Computed values

| formula | space group | system | method | remark | result |
|---|---|---|---|---|---|
| PtAu3 | R-3m | (11-20) surface, 4.3 Å film | r²SCAN | - | surface energy 1.43 J/m² |
| HfTa₅C₆ | No. 164 | neutral C vacancy (site 2 of 3), 48-atom cell | r²SCAN | - | near-Fermi-level density of states (DOS, window half-width ≈ 0.4 eV) 0.292 states/eV per atom |
| Cu2Ge | P4/nmm | (001) surface, 11.9 Å film | MACE-MPA-0 (machine-learned potential) | - | surface energy 0.69 J/m² |
| Sc2ZrPd3 | P4/mmm | - | PET-OMAD-S (machine-learned potential) | - | ΔE_f -0.80 eV atom⁻¹ |
| NiV2S4 | P-1 | Ti substituting for V, 1 in 10 | HSE | doubtful: the cell isn't fully relaxed | substitution energy E_sub -0.89 eV |
| Ba4Se3Te | Pmmm | - | r²SCAN | - | Debye temperature Θ_D from the average sound velocity 204.2 K |
| double perovskite Ba₂DyNbO₆ | - | Nb-site Sb, 1 in 4 | GGA-PBEsol | doubtful: the cells may be in different spin or electronic states, so their differences needn't come from the stated change | near-Fermi-level density of states (DOS, window half-width ≈ 0.4 eV) 0.541 states/eV per atom; maximum spin magnetic moment on a single atom 4.835 Bohr magnetons |
| LaPo | No. 225 | - | HISS | doubtful: the k-mesh, or the interpolation on it, may be too coarse | near-Fermi-level density of states (DOS, window half-width ≈ 0.4 eV) 0.651 states/eV per atom |
| YNiAl₃ | No. 62 | (010) face, 8.0 Å film | r²SCAN | - | surface energy 1.60 J/m² |
| CsKPdH₂ | No. 107 | - | TPSS | - | conduction-band effective mass 0.41 m_0 |
| HfZr3STe7 | P3m1 | Lu substituting for Hf, 1 in 4 | HSE06+D3(BJ) | - | near-Fermi-level density of states (DOS, window half-width ≈ 0.4 eV) 0.157 states/eV per atom |
| Sc₄InBiN₂ | No. 187 | (112̄0) face, 6.6 Å film | HSE | - | theoretical electronic band gap 0.00 eV |
| GeSi₇C₇Sn | No. 156 | Si-site Al (site 4 of 7), 1 in 21 | GGA-PBEsol | - | near-Fermi-level density of states (DOS, window half-width ≈ 0.4 eV) 0.124 states/eV per atom |
| YAu₂GaAl | No. 129 | neutral Au vacancy (4-fold site), 30-atom cell | HSEsol | - | near-Fermi-level density of states (DOS, window half-width ≈ 0.4 eV) 0.400 states/eV per atom |
| HfNb₃O₆ | No. 148 | O-site Br (3-fold site), 1 in 24 | N12 | doubtful: it includes the strain energy of another functional's geometry | substitution energy E_sub 5.12 eV |
| Ba2CuWO6 | I4/mmm | - | r²SCAN | - | maximum spin magnetic moment on a single atom 0.711 Bohr magnetons |